Simulation summary

| crystal | space group | case | functional | result |
|---|---|---|---|---|
| Fe$_{14}$CoGa | Cmmm, orthorhombic | - | WC | electronic density of states near the Fermi level (within about 0.4 eV) 0.949 states/eV per atom; spin polarization near E$_{F}$ 5.37 %; maximum local spin moment 2.191 μ_B |
| YRh$_{2}$Si$_{2}$ | I4/mmm, tetragonal | - | AM05 | electronic density of states near the Fermi level (within about 0.4 eV) 0.431 states/eV per atom |
| Pd$_{2}$In | Pnma, orthorhombic | - | optPBE-vdW | electronic density of states near the Fermi level (within about 0.4 eV) 0.400 states/eV per atom |
| Pd$_{3}$InSn$_{2}$ | P6/mmm, hexagonal | P6/mmm-ordered, unlike-pair fraction 30% | DFT (PBEsol) | electronic density of states near the Fermi level (within about 0.4 eV) 0.467 states/eV per atom |
| Mn$_{2}$IrRh$_{2}$PtAl$_{2}$ | I$\bar{4}$, tetragonal | - | HSEsol | electronic density of states near the Fermi level (within about 0.4 eV) 0.140 states/eV per atom; spin polarization near E$_{F}$ 20.04 %; maximum local spin moment 4.162 μ_B |
| Ir$_{10}$CuPd | P$\bar{6}$m2, hexagonal | - | TM | electronic density of states near the Fermi level (within about 0.4 eV) 1.176 states/eV per atom |
| Pt$_{3}$SnSb$_{2}$ | Cmcm, orthorhombic | - | hybrid DFT (HSE06) | electronic density of states near the Fermi level (within about 0.4 eV) 0.365 states/eV per atom |
| Hf$_{4}$NiPd$_{7}$Zn$_{4}$ | P$\bar{4}$3m, cubic | - | MGGAC | electronic density of states near the Fermi level (within about 0.4 eV) 0.567 states/eV per atom |